First-principles data

Within r²SCAN, a Si dangling bond (backed by two Si and one Ge, a centre of the Pb family) near the interface of SiO$_{2}$ on Si$_{0.5}$Ge$_{0.5}$(001) strained to the silicon lattice (0.9 Å into the Si0.5Ge0.5 from interface 1, total charge 0, reaction: Si-H + H2O → Si-OH + H2) (remark: one path at one site in one model; the reactants have a lower arrangement; only H's modes are counted; not checked against measurements) is found to have a ZPE(TS) − ZPE(initial state), H isotope of -0.162 eV, a forward-barrier shift from zero-point motion with deuterium of -0.115 eV, a zero-point contribution to the barrier of the back reaction with hydrogen of -0.017 eV, a ZPVE correction to the reverse reaction barrier with D of -0.012 eV, a zero-point energy correction to the reaction energy, with hydrogen of -0.145 eV and a zero-point vibrational energy (ZPVE) correction to the energy of reaction, deuterium case of -0.103 eV. Within r²SCAN, a Ge dangling bond (backed by two Ge and one O) near the interface of Al2O3 on Ge(001) (0.3 Å into the Ge from interface 2, the lower (001) face of Ge against Al2O3, total charge 0, reaction: Ge-H → H in one of that atom's back bonds) (remark: one path at one site in one model; the products have a lower arrangement; only H's modes are counted; not checked against measurements) is found to have a ZPE(TS) − ZPE(initial state), H isotope of -0.065 eV, a forward-barrier shift from zero-point motion with deuterium of -0.046 eV, a zero-point contribution to the barrier of the back reaction with hydrogen of -0.019 eV, a ZPVE correction to the reverse reaction barrier with D of -0.013 eV, a zero-point energy correction to the reaction energy, with hydrogen of -0.046 eV and a zero-point vibrational energy (ZPVE) correction to the energy of reaction, deuterium case of -0.032 eV. an N dangling bond (backed by three Ga) near the interface of SiO2 on the polar faces of GaN (1.0 Å into the GaN from interface 2, the N face, (000-1), of GaN against SiO2, total charge +1, reaction: N-H + H on an anion → bare N + H2) was studied in r²SCAN (remark: one path at one site in one model; only H's modes are counted; not checked against measurements), where its ZPE(TS) − ZPE(initial state), H isotope equals -0.252 eV, its forward-barrier shift from zero-point motion with deuterium equals -0.178 eV, its zero-point contribution to the barrier of the back reaction with hydrogen equals -0.055 eV, its ZPVE correction to the reverse reaction barrier with D equals -0.039 eV, its zero-point energy correction to the reaction energy, with hydrogen equals -0.197 eV and its zero-point vibrational energy (ZPVE) correction to the energy of reaction, deuterium case equals -0.139 eV. an O vacancy near the interface of orthorhombic Hf0.5Zr0.5O2(100) on amorphous SiO2 (1.8 Å into the orthorhombic Hf0.5Zr0.5O2 from interface 2, total charge 0, reaction: the O vacancy + H2 → 2 H on its cations) was studied in r²SCAN (remark: one path at one site in one model; the start was held apart, and is no minimum; the H2 is bound to the site; a doubtful saddle; no saddle lies above both ends; the products have a lower arrangement; the end differs between HSE06 and r2SCAN; only H's modes are counted; not checked against measurements), where its ZPE(TS) − ZPE(initial state), H isotope equals 0.000 eV, its forward-barrier shift from zero-point motion with deuterium equals 0.000 eV, its zero-point contribution to the barrier of the back reaction with hydrogen equals 0.010 eV, its ZPVE correction to the reverse reaction barrier with D equals 0.007 eV, its zero-point energy correction to the reaction energy, with hydrogen equals -0.010 eV and its zero-point vibrational energy (ZPVE) correction to the energy of reaction, deuterium case equals -0.007 eV. Within rev-vdW-DF2, *CH$_{2}$C → *CHC + *H on the Si/Ti-terminated Ti$_{5}$Si$_{3}$(0001) facet (remark: the program warned about an electronic state) is found to have a zero-point vibrational energy correction to the forward reaction barrier of -0.07 eV. a vacant O site near the interface of SiO$_{2}$ on the (001) surface of Si$_{0.75}$Ge$_{0.25}$ strained to Si (2.0 Å into the amorphous SiO2 from interface 1, total charge +1, reaction: among the atoms of Si-H-Si, a step that breaks Si-H and forms Si-Si and O-H) was studied in r²SCAN (remark: one path at one site in one model; a more direct path may be much lower; the products have a lower arrangement; only H's modes are counted; not checked against measurements), where its ZPE(TS) − ZPE(initial state), H isotope equals -0.075 eV, its forward-barrier shift from zero-point motion with deuterium equals -0.053 eV, its zero-point contribution to the barrier of the back reaction with hydrogen equals -0.170 eV, its ZPVE correction to the reverse reaction barrier with D equals -0.120 eV, its zero-point energy correction to the reaction energy, with hydrogen equals 0.095 eV and its zero-point vibrational energy (ZPVE) correction to the energy of reaction, deuterium case equals 0.067 eV. Within rev-vdW-DF2, the reaction Ru(acac)2(CO)2* → Ru(CH3C(O)CHC(CH2)O)(acac)(CO)2* + H* on Ru(0001) precovered with 13.2 Al per nm² (1.59 nm² cell, acac: acetylacetonate) (remark: the surface itself rearranges; the search may have missed a lower arrangement of the layer) is found to have a zero-point vibrational energy correction to the forward reaction barrier of -0.17 eV. an O vacancy near the a-SiO$_{2}$/monolayer-MoS$_{2}$ interface (4.5 Å into the amorphous SiO2 from interface 1, total charge +1, reaction: Si-H-Si → Si-Si + H on a nearby anion) was studied in r²SCAN+rVV10 (remark: one path at one site in one model; the products have a lower arrangement; only H's modes are counted; not checked against measurements), where its ZPE(TS) − ZPE(initial state), H isotope equals -0.082 eV, its forward-barrier shift from zero-point motion with deuterium equals -0.058 eV, its zero-point contribution to the barrier of the back reaction with hydrogen equals -0.157 eV, its ZPVE correction to the reverse reaction barrier with D equals -0.111 eV, its zero-point energy correction to the reaction energy, with hydrogen equals 0.075 eV and its zero-point vibrational energy (ZPVE) correction to the energy of reaction, deuterium case equals 0.053 eV. an O vacancy near the nitrided SiO$_{2}$/4H-SiC interface (polar faces) (0.6 Å into the amorphous SiO2 from interface 2, the C face, (000-1), of 4H-SiC against nitrided SiO2, total charge +1, reaction: among the atoms of Si-H-C, a step that breaks C-H and forms C-Si and O-H) was studied in r²SCAN (remark: one path at one site in one model; a more direct path may be much lower; the products have a lower arrangement; only H's modes are counted; not checked against measurements), where its ZPE(TS) − ZPE(initial state), H isotope equals -0.106 eV, its forward-barrier shift from zero-point motion with deuterium equals -0.075 eV, its zero-point contribution to the barrier of the back reaction with hydrogen equals -0.134 eV, its ZPVE correction to the reverse reaction barrier with D equals -0.094 eV, its zero-point energy correction to the reaction energy, with hydrogen equals 0.028 eV and its zero-point vibrational energy (ZPVE) correction to the energy of reaction, deuterium case equals 0.020 eV.